Computed values

r²SCAN-D4/SMD//B3LYP-D4 run on aqueous cleavage of the Sn-O bond of Sn(OH)3-OSn(OH)2CH3 (a cluster model of a tin-oxo resist) by F⁻, microsolvated by 3 additional H2O, etchant at 1 M, associative route (new group binds the metal first), not the lowest identified (remark: this method missed its lab check; the metal has fewer neighbors than in many solids, so may react far more easily than its film; the metal may hold too few waters; ωB97M-V's barriers on metals are below measured ones; forms with a further bridge, which can be much lower, were left out) finished: Gibbs energy barrier at 25 °C (largest rise from the reactants or any minimum reached first) = 50.1 kJ/mol
ωB97M-V/SMD//B3LYP-D4 run on Ge–O bond cleavage in Ge(OH)3-OGe(OH)3 (a cluster model of GeO2) by HF in aqueous solution, microsolvated by 2 extra waters, 1 mol/L etchant, associative route (remark: this method missed its lab check) finished: Gibbs energy barrier at 25 °C (largest rise from the reactants or any minimum reached first) = 40.3 kJ/mol, log10 of the Eyring rate per bond in s⁻¹ (25 °C, 1 mol/L of etchant) = 5.7, log10 of the second-order Eyring rate constant per bond in L mol⁻¹ s⁻¹ (25 °C, dilute limit) = 5.7
PBE0-D3(BJ)/SMD//B3LYP-D4 run on aqueous-phase H3PO4 attack cleaving the Ti–N linkage of the TiF3-NH2 cluster representing an oxidized titanium nitride surface, microsolvated by 3 additional H2O, etchant at 1 M, associative route (new group binds the metal first), not the lowest identified (remark: this method missed its lab check; the metal has fewer neighbors than in many solids, so may react far more easily than its film; the metal may hold too few waters; ωB97M-V's barriers on metals are below measured ones) finished: Gibbs energy barrier at 25 °C (largest rise from the reactants or any minimum reached first) = 46.0 kJ/mol
ωB97M-V/C-PCM//B3LYP-D4 run on aqueous PAA + HF oxidation of the Ge–Si bond of GeH2(OH)–SiH3, a SiGe cluster model, 3 extra explicit H2O, preassociated etchant at 1 mol/L, multistep oxidation (remark: this method missed its lab check; ωB97M-V's barriers for Ge and SiGe are far above those from measured etch rates) finished: Gibbs energy barrier at 25 °C (largest rise from the reactants or any minimum reached first) = 97.5 kJ/mol, log10 of the Eyring rate per bond in s⁻¹ (25 °C, 1 mol/L of preassociated etchant) = -4.3
ωB97M-V/SMD//B3LYP-D4 run on the aqueous cleavage of the Sn-O bond of Sn(CH3)2(OH)-OSn(OH)2CH3 (a cluster model of a tin-oxo resist) by H2O2 (keeping its O-O bond), 3 further explicit waters, etchant at 1 mol/L, a path on which the metal first binds the new group (remark: this method missed its lab check; rough, as its top isn't a saddle; the metal has fewer neighbors than in many solids, so may react far more easily than its film; the metal may hold too few waters; ωB97M-V's barriers on metals are below measured ones; forms with a further bridge, which can be much lower, were left out) finished: Gibbs energy barrier at 25 °C (largest rise from the reactants or any minimum reached first) = 22.0 kJ/mol, log10 of the Eyring rate per bond in s⁻¹ (25 °C, 1 mol/L of etchant) = 8.9
ωB97M-V/C-PCM//B3LYP-D4 run on aqueous cleavage of the Si-Si bond of SiF2-Si on an edge of a ten-atom cage cut from silicon and capped with H, as on a (100) face (a cluster model of silicon) by acid hydrolysis with H3O⁺, 3 further explicit waters, etchant at 1 mol/L, a second alternative to the lowest path found, direct path with no adduct (remark: this method missed its lab check; probably too high, as the hydronium must stay beside the bond) finished: Gibbs energy barrier at 25 °C (largest rise from the reactants or any minimum reached first) = 166.3 kJ/mol
r²SCAN-D4/SMD//B3LYP-D4 run on the aqueous cleavage of the Si-N bond of SiF3-N(SiH3)2 (a cluster model of silicon nitride) by HF, 4 further explicit waters, etchant at 1 mol/L, associative path (remark: this method missed its lab check; rough, as its top isn't a saddle; ωB97M-V's Si-N barriers are far below those from measured etch rates) finished: Gibbs energy barrier at 25 °C (largest rise from the reactants or any minimum reached first) = 32.4 kJ/mol, log10 of the Eyring rate per bond in s⁻¹ (25 °C, 1 mol/L of etchant) = 7.1
PBE0-D3(BJ)/SMD//B3LYP-D4 run on reaction of the OH⁻ anion with In(OH)2(H2O)–AsH2 (model compound for InAs) that cleaves the In–As linkage in water, 4 more H2O in the explicit shell, etchant at 1 mol/L, alternative route, not the lowest found, hydrolysis (remark: this method missed its lab check; the metal has fewer neighbors than in many solids, so may react far more easily than its film; the metal may hold too few waters; ωB97M-V's barriers on metals are below measured ones) finished: Gibbs energy barrier at 25 °C (largest rise from the reactants or any minimum reached first) = 122.0 kJ/mol